Calculated properties

ordered Sn₀.₅Ge₀.₅S (space group Pmn2₁) | GLLB-SC (remark: doubtful: the k-points may have missed a band edge, or a crossing of bands) | average electron effective mass: 0.27 m₀
GeO₂ (space group C2/c), +1.6% equibiaxial strain in (001) | GGA-PBE | average electron effective mass: 0.48 m₀
ordered BeTe₀.₇₅Se₀.₂₅ (space group P-43m) | revTPSS | average electron effective mass: 0.36 m₀
ordered Sc₀.₅In₀.₅N (space group Cm) | GGA-PBE | average electron effective mass: 0.19 m₀